Q: What does PBEsol give for orthorhombic hafnium zirconium tantalum nitride (Hf3Zr3Ta2N2) [Fmmm, No. 69] (lattice fixed to that of Zr3Ti3Ta2N2)?
A: The calculated band gap is 0.00 eV.